Compound	System	Theory	Remark	O 1s BE shift (initial state only) vs. mean O BE of the defect-free film [eV]	Initial-state O 1s core-level binding energy shift relative to the same atom in the defect-free structure [eV]
amorphous InGaZnO4 with a low mass density of 5.53 g cm⁻³	O atom (bonded to 1 In, 1 Ga and 1 Zn; 2.78 Å from the defect) at an O vacancy (charge 0; the missing O was bonded to 1 In, 2 Ga and 1 Zn; nearest metals Ga at 1.7 Å, Zn at 1.8 Å, In at 2.4 Å, Ga at 2.5 Å and Ga at 3.4 Å)	r²SCAN	not checked against measurements; a learned potential made the glass; with the core hole its sign may differ	-0.09	0.19